DFT results

Formula  Symmetry  Theory  Remark  Electronic density of states near the Fermi level (within about 0.4 eV) [states/eV per atom]
Zr2NbPt9  P4/mmm  DFT-r2SCAN  doubtful: the average over energy may be far from the value at the Fermi level itself, and can even change the other way  0.643